Calculated properties

compound, space group, theory, remark, result
GaSCl, "Pmn2_1, no. 31", HSE06, -, theoretical direct gap Eg^dir 4.40 eV; bandgap calculated with spin–orbit coupling (SOC) 4.38 eV
K5NaH6, "C2/m, no. 12", HSE06, -, theoretical direct gap Eg^dir 4.33 eV; bandgap calculated with spin–orbit coupling (SOC) 4.30 eV
CaSe2O5, "Pbcn, no. 60", HSE06, -, theoretical direct gap Eg^dir 4.83 eV; bandgap calculated with spin–orbit coupling (SOC) 4.82 eV
FeAsO4, "P-1, no. 2", r2SCAN+U, -, theoretical direct gap Eg^dir 3.12 eV
SrPb3F8, "I4/mmm, no. 139", HSE06, -, theoretical direct gap Eg^dir 6.22 eV; bandgap calculated with spin–orbit coupling (SOC) 5.56 eV; theoretical SOC-corrected minimum direct gap 5.80 eV
C4H14MgN2O10P2, "P2_1, no. 4", HSE06, -, theoretical direct gap Eg^dir 5.71 eV; bandgap calculated with spin–orbit coupling (SOC) 5.71 eV
CsCeSiS4, "Pnma, no. 62", HSE06, -, theoretical direct gap Eg^dir 3.44 eV
Cs3NaTc2O8, C2/m, r2SCAN, -, theoretical direct gap Eg^dir 0.44 eV
Cs2MnF5, P4/mmm, HSE06, -, theoretical direct gap Eg^dir 4.19 eV
CsTlAl2Cl8, "R-3, no. 148", HSE06, -, theoretical direct gap Eg^dir 5.93 eV; bandgap calculated with spin–orbit coupling (SOC) 5.56 eV; theoretical SOC-corrected minimum direct gap 5.56 eV
CsK2CdBr5, "I4/mcm, no. 140", HSE06, -, theoretical direct gap Eg^dir 4.17 eV; bandgap calculated with spin–orbit coupling (SOC) 3.96 eV
beta-Tm2Si2O7, -, HSE06, 4f levels left out, theoretical direct gap Eg^dir 6.63 eV